Computed values

PBE0 gives monoclinic VZn₂AsO₇ in #12 (C2/m configuration, 100% heteroatomic pairs) (remark: doubtful: it includes the strain energy of another functional's geometry) an E − E(Cm ordering) of 5.120 meV atom⁻¹.
DFT (LDA) predicts that monoclinic GaAlAs₂ in #8 has an E − E(Cm ordering) of -0.386 meV atom⁻¹.